Computed values

ZnGaON (space group Pca21), electrons
functional: r2SCAN + SOC
S at carrier concentration 1e+18 cm⁻³ and T = 900 K: -429 μV/K
S at carrier concentration 1e+19 cm⁻³ and T = 900 K: -238 μV/K
S at carrier concentration 1e+20 cm⁻³ and T = 900 K: -88 μV/K

stannite Cu2ZnSiS4 (space group I-42m), electrons
functional: r2SCAN + SOC
S at carrier concentration 1e+18 cm⁻³ and T = 900 K: -496 μV/K
S at carrier concentration 1e+19 cm⁻³ and T = 900 K: -306 μV/K
S at carrier concentration 1e+20 cm⁻³ and T = 900 K: -169 μV/K

L12 Ir$_3$Ta (space group Pm-3m, #221), n-type carriers
functional: r2SCAN + SOC
remark: The undoped crystal's own electrons and holes change the coefficient by 10 μV/K or more up to 10²¹ per cm³ at 300 K, up to 10²¹ at 600 K and up to 10²¹ at 900 K, and the second set's often at heavier doping and lower temperature too. Those values hang on the overlap, and on giving electrons and holes the same relaxation time
S at carrier concentration 1e+18 cm⁻³ and T = 900 K: -2 μV/K
S at carrier concentration 1e+19 cm⁻³ and T = 900 K: -2 μV/K
S at carrier concentration 1e+20 cm⁻³ and T = 900 K: -2 μV/K
S at carrier concentration 1e+21 cm⁻³ and T = 900 K: -2 μV/K

hexagonal sodium antimonide, n-type carriers
functional: HSE06 + SOC
S at carrier concentration 1e+18 cm⁻³ and T = 900 K: -360 μV/K
S at carrier concentration 1e+19 cm⁻³ and T = 900 K: -182 μV/K
S at carrier concentration 1e+20 cm⁻³ and T = 900 K: -71 μV/K

lithium arsenide (space group P6$_3$/mmc, #194), n-type carriers
functional: r2SCAN + SOC
remark: The undoped crystal's own electrons and holes change the coefficient by 10 μV/K or more up to 10¹⁸ per cm³ at 900 K, and the second set's often at heavier doping and lower temperature too. Those values hang on the gap, and on giving electrons and holes the same relaxation time. r2SCAN usually makes a gap too narrow. HSE06 gives these bands a gap of 1.08 eV
S at carrier concentration 1e+18 cm⁻³ and T = 900 K: -531 μV/K
S at carrier concentration 1e+19 cm⁻³ and T = 900 K: -349 μV/K
S at carrier concentration 1e+20 cm⁻³ and T = 900 K: -166 μV/K

ordered AgAlSe$_{1.5}$S$_{0.5}$ (space group C2, #5), hole-type charge carriers
functional: r2SCAN + SOC
S at carrier concentration 1e+18 cm⁻³ and T = 900 K: 794 μV/K
S at carrier concentration 1e+19 cm⁻³ and T = 900 K: 596 μV/K
S at carrier concentration 1e+20 cm⁻³ and T = 900 K: 397 μV/K
S at carrier concentration 1e+21 cm⁻³ and T = 900 K: 201 μV/K

ordered Mg$_{0.5}$Zn$_{0.5}$Se (space group Pmc2$_1$, #26), n-type carriers
functional: r2SCAN + SOC
S at carrier concentration 1e+18 cm⁻³ and T = 900 K: -421 μV/K
S at carrier concentration 1e+19 cm⁻³ and T = 900 K: -230 μV/K
S at carrier concentration 1e+20 cm⁻³ and T = 900 K: -83 μV/K

lead tin telluride (Pb$_3$SnTe$_4$) (space group P4/mmm, #123), n-type carriers
functional: HSE06 + SOC
S at carrier concentration 1e+18 cm⁻³ and T = 900 K: -28 μV/K
S at carrier concentration 1e+19 cm⁻³ and T = 900 K: -82 μV/K
S at carrier concentration 1e+20 cm⁻³ and T = 900 K: -136 μV/K